At the MACE-MPA-0 (machine-learned potential) level, manganese cadmium oxide (Mn3Cd3O8) [No. 12] (-0.75% uniaxial deformation along [010]) shows a volume per atom of 13 Å³ per atom.